Task: estimate the HSE result for strontium zirconium trioxide (SrZrO3) (No. 62).
Answer: calculated minimum direct band gap 5.38 eV

Task: estimate the HSE result for Ca3Mg2Au2P4 (P-3m1).
Answer: formation energy -1.00 eV atom⁻¹

Task: estimate the the study of a defect (r²SCAN, against HSE06's band edges) result for an Ir dopant on a Ge site in ZnBeGe2N4 (No. 82).
Answer: defect formation energy (DFE) with EF at the center of the band gap, under defect-favoring growth conditions 6.16 eV and defect formation energy at mid-gap on the lowest-energy site under the most favorable growth conditions 6.16 eV

Q: What does r²SCAN+rVV10 give for AgCu3In4Se8 (P1)?
A: The ρ is 5.77 g/cm3, the energy above the convex hull of competing phases is 3 meV/atom and the E_coh per atom is 3.51 eV atom⁻¹.

Task: estimate the the study of doping limits (r²SCAN+rVV10, against HSE06's band edges) result for ordered Mg0.4Cd0.6Se (No. 119).
Answer: E_CBM − E_pin for n-type doping -0.57 eV, p-type pinning level E_pin − E_VBM 0.10 eV and max(n-type doping limit below CBM, p-type doping limit above VBM) 0.10 eV

Q: What does r²SCAN give for the (112) Magnéli phase tetravanadium heptoxide surface?
A: The valence band maximum below the vacuum level is 5.19 eV.

Q: What does r²SCAN give for the (21-30) surface of Hf3Cu4Si2 (P-62m)?
A: The E_surf is 2.25 J m⁻².

Task: estimate the TASK result for magnesium chromate(VI) (MgCrO4) (No. 12).
Answer: calculated difference between the minimum direct gap and the fundamental gap with the TASK functional 0.00 eV

Q: What does r²SCAN give for NiAlSi (No. 216)?
A: The ρ is 4.59 g/cm3, the energy above the convex hull of competing phases is -9 meV/atom, the E_coh per atom is 4.83 eV atom⁻¹ and the electronic density of states at the Fermi level N(EF) is 0.33 per eV per atom.

Task: estimate the the study of a defect (r²SCAN, along one configuration coordinate) result for a Co dopant on a Ge site in Mg2SnGeP4 (No. 82).
Answer: FWHM of the defect emission band at room temperature 0.24 eV and Huang-Rhys factor of the defect 5.9

Q: What does optB86b-vdW give for Ge3Te4 (No. 166)?
A: The ρ is 6.30 g/cm3, the energy above the convex hull of competing phases is 26 meV/atom and the electronic density of states at the Fermi level N(EF) is 0.63 per eV per atom.

Task: estimate the r²SCAN result for Ti2CuSi4 (No. 63).
Answer: compression modulus 139 GPa